DFT results

an adlayer of AlF on Al/Ni-terminated NiAl(110), 0.94 nm² cell / rev-vdW-DF2 (remark: the surface itself rearranges) / eΦ at an adsorbate coverage of 12.8 per nm²: 4.68 eV / mean Bader partial charge summed over each adsorbate, at 12.8 adsorbates per square nanometer: 0.52 e
atomic chlorine adsorbed as a layer on Al/Co-terminated CoAl(110), lateral cell area: 0.91 nm² / rev-vdW-DF2 (remark: the surface itself rearranges) / eΦ at an adsorbate coverage of 11.0 per nm²: 5.27 eV / mean Bader partial charge summed over each adsorbate, at 11.0 adsorbates per square nanometer: -0.70 e
Mo (space group Im-3m), free-standing (100) slab, 3.94 nm thick,, 25-layer slab / PBEsol on rescaled r²SCAN geometries (remark: this method missed its lab check on elements' work functions) / work function: 3.96 eV
SiCl(ads) layer on HfSi(210) (Si-term., b < c < a), lateral cell area: 1.07 nm² / rev-vdW-DF2 / eΦ at an adsorbate coverage of 0.9 per nm²: 4.64 eV / mean Bader partial charge summed over each adsorbate, at 0.9 adsorbates per square nanometer: -0.53 e / eΦ at an adsorbate coverage of 3.7 per nm²: 5.03 eV / mean Bader partial charge summed over each adsorbate, at 3.7 adsorbates per square nanometer: -0.41 e / eΦ at an adsorbate coverage of 4.7 per nm²: 4.97 eV / mean Bader partial charge summed over each adsorbate, at 4.7 adsorbates per square nanometer: -0.39 e
NO overlayer on Ru(10-11), lateral cell area: 0.93 nm² / rev-vdW-DF2 (remark: a forced packing, past saturation) / eΦ at an adsorbate coverage of 16.2 per nm²: 6.28 eV / mean Bader partial charge summed over each adsorbate, at 16.2 adsorbates per square nanometer: -0.38 e
pseudomorphic Ni on Ag(110), 1 monolayer / r²SCAN+rVV10 / work function: 4.25 eV / minimum interatomic distance between the first monolayer and substrate Ag: 2.55 Å / average Bader charge of the first-layer atoms: 0.12 e / absolute Hirshfeld spin moment per atom of the top layer: 0.98 μB / surface-layer d-band centre with respect to the Fermi level: -1.58 eV
CoSi2 (space group Fm-3m), free-standing (111) slab, 1.23 nm thick,, 12-atomic-layer slab, Si-terminated on both sides, unrelaxed spacing of 0.77 Å to the subsurface Co layer, ordered F adlayer of 8.2 atoms/nm² on the top surface / r2SCAN meta-GGA (remark: this method missed its lab check on elements' work functions) / WF (avg. of top and bottom faces): 6.04 eV
an adlayer of CN on Si-terminated hexagonal MoSi2(10-11), 1.07 nm² cell / rev-vdW-DF2 (remark: the surface itself rearranges) / eΦ at an adsorbate coverage of 0.9 per nm²: 5.08 eV / mean Bader partial charge summed over each adsorbate, at 0.9 adsorbates per square nanometer: -1.02 e / eΦ at an adsorbate coverage of 3.7 per nm²: 5.16 eV / mean Bader partial charge summed over each adsorbate, at 3.7 adsorbates per square nanometer: -1.50 e / eΦ at an adsorbate coverage of 5.6 per nm²: 5.91 eV / mean Bader partial charge summed over each adsorbate, at 5.6 adsorbates per square nanometer: -1.62 e
N(CH3)2 overlayer on NiSi(111) with both Ni and Si exposed, lateral cell area: 1.16 nm² / rev-vdW-DF2 (remark: the surface itself rearranges; a forced packing, past saturation) / eΦ at an adsorbate coverage of 6.0 per nm²: 3.18 eV / mean Bader partial charge summed over each adsorbate, at 6.0 adsorbates per square nanometer: -0.74 e / eΦ at an adsorbate coverage of 6.9 per nm²: 2.90 eV / mean Bader partial charge summed over each adsorbate, at 6.9 adsorbates per square nanometer: -0.77 e
atomic Br adlayer on Si-terminated TaSi2(10-12), lateral cell area: 1.53 nm² / rev-vdW-DF2 (remark: the surface itself rearranges; at best metastable in rev-vdW-DF2; may be far too high, as forms that rebuild the surface were set aside) / eΦ at an adsorbate coverage of 11.8 per nm²: 5.20 eV / mean Bader partial charge summed over each adsorbate, at 11.8 adsorbates per square nanometer: -0.50 e
an adlayer of atomic F on Al-terminated RuAl(100), 1.07 nm² cell / rev-vdW-DF2 / eΦ at an adsorbate coverage of 16.7 per nm²: 6.17 eV / mean Bader partial charge summed over each adsorbate, at 16.7 adsorbates per square nanometer: -0.90 e
an adlayer of EtCp on Co/Si-terminated CoSi(100), 1.56 nm² cell / rev-vdW-DF2 (remark: at best metastable in rev-vdW-DF2) / eΦ at an adsorbate coverage of 5.1 per nm²: 4.05 eV / mean Bader partial charge summed over each adsorbate, at 5.1 adsorbates per square nanometer: -0.56 e
Al(100) + 3.1 F/nm² (adsorbed on the bare surface), A = 1.27 nm² per surface cell / rev-vdW-DF2//r²SCAN+rVV10 (remark: a rebuilt layer, which a real surface needn't reach; r2SCAN+rVV10 missed its lab check on level shifts) / work function: 4.64 eV / work-function difference, modified minus unmodified surface: 0.20 eV
single Sn atom on freestanding pristine graphene, adatom at its adsorption site, supercell with 72 sheet atoms / r²SCAN+rVV10 / electron work function at the surface on the atom's side: 4.07 eV
single Ru atom on free-standing graphene with a six-atom vacancy (one ring removed) whose 6 edge atoms are substituted by N, adatom at its adsorption site, supercell with 66 sheet atoms / r²SCAN+rVV10 / electron work function at the surface on the atom's side: 3.98 eV
Al3Ti (space group I4/mmm), free-standing (112) slab, 0.69 nm thick,, D022 structure, 3 atomic layers / RPBE on rescaled r²SCAN geometries (remark: this method missed its lab check on elements' work functions) / work function: 4.00 eV
TaP (space group I4_1md), isolated [100] nanowire with a diameter of 0.98 nm, made, wire stoichiometry Ta8P8, 16 atoms in the 1D unit cell / PBEsol on rescaled r²SCAN geometries (remark: this method missed its lab check on elements' work functions) / work function: 4.43 eV
layer of SiH adsorbed on the silicon-terminated (021) face of ZrSi2 (indexed with c < a < b), lateral cell area: 0.92 nm² / rev-vdW-DF2 / eΦ at an adsorbate coverage of 10.9 per nm²: 4.37 eV / mean Bader partial charge summed over each adsorbate, at 10.9 adsorbates per square nanometer: -0.11 e
single Cu atom on free-standing graphene with a double vacancy in its 555-777 reconstruction, adatom at its adsorption site, supercell with 70 sheet atoms / r²SCAN+rVV10 / electron work function at the surface on the atom's side: 4.32 eV
pseudomorphic Ta on Ti(0001), 2 monolayers / r²SCAN+rVV10 (remark: the slab's magnetism may be an artefact) / work function: 4.99 eV / minimum interatomic distance between the first monolayer and substrate Ti: 2.82 Å / absolute Hirshfeld spin moment per atom of the top layer: 0.00 μB / surface-layer d-band centre with respect to the Fermi level: 1.19 eV
CH3COCHCOCH3 adsorbate layer on the rhodium (111) surface, 1.57 nm² cell, acac: acetylacetonate / rev-vdW-DF2 (remark: lies above a mixture of thinner and denser layers in rev-vdW-DF2) / eΦ at an adsorbate coverage of 3.8 per nm²: 3.00 eV / mean Bader partial charge summed over each adsorbate, at 3.8 adsorbates per square nanometer: -0.52 e
rearranged form of bare C54-TiSi2(001), after adsorbing 11.5 Cl per nm², A = 1.57 nm² per surface cell / RPBE//r²SCAN+rVV10 (remark: a rebuilt layer, which a real surface needn't reach) / work function: 5.23 eV / work-function difference, modified minus unmodified surface: 0.93 eV
bare TiN(100), inhibitor layer of ethanethiol (bound by EtSH → C2H5S* + ½ H2), 1.78 nm² cell, 0.6 molecules per nm² / r²SCAN+rVV10 / work function: 3.07 eV
pseudomorphic cobalt on a bare TiN (100) surface, film thickness of 3 monolayers / r²SCAN+rVV10 / work function: 4.24 eV / minimum interatomic distance between the first monolayer and substrate N: 1.91 Å / average Bader charge of the first-layer atoms: -0.06 e / absolute Hirshfeld spin moment per atom of the top layer: 2.06 μB / surface-layer d-band centre with respect to the Fermi level: -1.69 eV